Simulation summary

WC gives Pd4 Ta1 W1 (space group P4/mmm, tetragonal) a computed energy band gap of 0.00 eV.
HSE06 gives Li1 Te2 Y1 (space group P4/mmm, tetragonal) a computed energy band gap of 0.45 eV.
r2SCAN predicts that Hf3N4 (space group C2/m) (-1.5% biaxial strain in the (001) plane) has an energy relative to the unstrained structure of 7.955 meV/atom and a mean in-plane stress (negative in compression) of -6.598 GPa.
PBEsol gives Mn3 Nb2 Sn1 (space group R-3m, rhombohedral) a B0 of 208 GPa.
PET-OMAD-S (machine-learned potential) gives B1 In3 P2 Sb2 (space group Cm, monoclinic) (remark: without LO-TO splitting) a highest optical phonon frequency at Γ of 533 cm^-1.
r2SCAN gives Ba3 O1 S2 (space group P-3m1, trigonal) (uniaxial [1-100] strain of +2.4%) an energy relative to the unstrained structure of 2.225 meV/atom and an axial stress under uniaxial loading (tensile positive) of 1.017 GPa.
HSE06 gives Hf1 Mg1 N2 (space group R-3m, rhombohedral) (at p = 10 GPa) a cell volume per atom of 10.6 Å³ per atom.
PBEsol predicts that NbPd4 (space group I4/m) (-1.5% biaxial strain in the (001) plane, other dimensions held) has a density of electronic states g(E) within roughly 0.2 eV on either side of the Fermi level of 0.770 states/eV per atom, an energy relative to the unstrained structure of 10.16 meV/atom and a mean in-plane stress (negative in compression) of -7.603 GPa.
r2SCAN gives In2PAs (space group P3m1) (-2.4% biaxial strain in the (0001) plane) a lattice constant a of 4.137 Å, a cell parameter along the c axis of 14.12 Å, a ρ of 5.326 g/cm³, a mean nearest-neighbour (NN) spacing of 2.561 Å, a distance from phosphorus to the closest atom in its first coordination shell of 2.544 Å and a longest P bond length in the first coordination shell of 2.561 Å.
PBE0 gives As2 B3 Sb1 (space group I-4m2, tetragonal) (at p = 10 GPa) a computed energy band gap of 2.14 eV.
r2SCAN predicts that Lu2YBiO6 (space group R3) has a me* of 1.18 m₀.
PBEsol predicts that N2 Ti3 Zr1 (space group Imma, orthorhombic) (at p = 4 GPa) has a cell volume per atom of 12.7 Å³ per atom.
r2SCAN+D3(BJ) predicts that In3GaSe4 (space group R3m) (+3% biaxial strain in the (0001) plane, other dimensions held) has a mean nearest-neighbour (NN) spacing of 2.630 Å, a distance from gallium to the closest atom in its first coordination shell of 2.564 Å and a longest Ga bond length in the first coordination shell of 2.629 Å.
PBEsol predicts that In4Ga3AlAs8 (space group P-4m2) (remark: without LO-TO splitting) has a highest optical phonon frequency at Γ of 354 cm^-1.
HSE03 predicts that YSAt (space group P21/m) has a computed energy band gap of 3.22 eV.
As measured, Al1 Ni1 (CsCl structure, Pm-3m) has a band gap of 0 eV (metallic, no gap). LDA gives Al1 Ni1 (space group Pmmn, orthorhombic) a computed energy band gap of 0.00 eV.
AM05 gives Cu1 Ni1 Sn4 (space group R-3m, rhombohedral) a cell volume per atom of 20.7 Å³ per atom.
PBEsol predicts that Ba2CuAl7 (space group P-4m2) (remark: doubtful) has a density of electronic states g(E) within roughly 0.2 eV on either side of the Fermi level of 0.364 states/eV per atom.
PBEsol predicts that Nb4Mo (space group I4/m) (+1% biaxial strain in the (001) plane) has a cell volume per atom of 17.2 Å³ per atom.
optPBE-vdW gives As1 In4 P1 Sb2 (space group Pmm2, orthorhombic) (under biaxial strain of +1% in the (001) plane) (remark: without LO-TO splitting) a highest optical phonon frequency at Γ of 259 cm^-1.
PBEsol gives Fe2 In3 (space group P-3m1, trigonal) a B0 of 93 GPa.
AM05 gives Au1 Ca2 Cu1 (space group Fm-3m, cubic) a B0 of 47 GPa.
HSE06 predicts that Al1 Au1 In4 Te8 (space group P-42m, tetragonal) (in the AgIn4AlTe8 lattice) has a computed energy band gap of 1.02 eV.
PET-OMAD-S (machine-learned potential) gives Cd2 Rb2 S4 Sr1 (space group C2/m, monoclinic) (remark: without LO-TO splitting) a highest optical phonon frequency at Γ of 290 cm^-1.
r2SCAN predicts that Al3 In1 Sb4 (space group I-42m, tetragonal) (under biaxial strain of -2% in the (100) plane) has a cell volume per atom of 30.1 Å³ per atom.
HSE06 predicts that P2 Pd1 Pt1 Y2 (space group P-6m2, hexagonal) has a computed energy band gap of 0.00 eV.
WC gives Ti4AgZn (space group P4/mmm) a computed energy band gap of 0.00 eV.
PET-OMat-S (machine-learned potential) gives As3 Ga3 In1 Sb1 (space group Pm, monoclinic) an enthalpy of formation of -0.21 eV/atom.
HSE06 predicts that HfNbCSi (space group Pmn21) has a density of electronic states g(E) within roughly 0.2 eV on either side of the Fermi level of 0.389 states/eV per atom.
HSE06 gives Mg3 Te5 Zn2 (space group I-4m2, tetragonal) a computed energy band gap of 2.62 eV.
PET-OMat-S (machine-learned potential) gives Ca1 P1 Pt1 (space group P-6m2, hexagonal) a cell volume per atom of 20.3 Å³ per atom.
r2SCAN predicts that Lu2Hf2O7 pyrochlore has an εs of 58.1.